Simulation summary

[r²SCAN+rVV10] dimerized (100) face of Si₀.₅Ge₀.₅ (2×1 reconstruction, every dimer atom singly H-terminated), reaction GeCl4 → GeCl3* + Cl*, in-plane cell area 1.22 nm² (remark: one random arrangement of the alloy; other bonds change too): Ge–Si bond length of the newly formed bond in the product = 2.39 angstrom, Cl–Ge bond length of the newly formed bond in the product = 2.19 angstrom